Calculations on a vacancy of Si next to interstitial O in 4H-SiC (P63mc) (4H polytype, charge -1, spin 1/2, on the hexagonal site of Si, about Cs symmetry, nucleus: C with 4 Si at 1.88 to 1.90 Å, 2.87 Å from the atom with the most spin) with DFT-HSE06 yield a smallest-magnitude principal value of the ¹³C hyperfine tensor of 9.86 MHz, a ¹³C hyperfine tensor eigenvalue with the second-largest absolute value of 10.1 MHz, a largest-magnitude principal component of the carbon-13 HFC tensor of 18.4 MHz and a core spin-polarisation contribution to the ¹³C Fermi contact term of -2.48 MHz.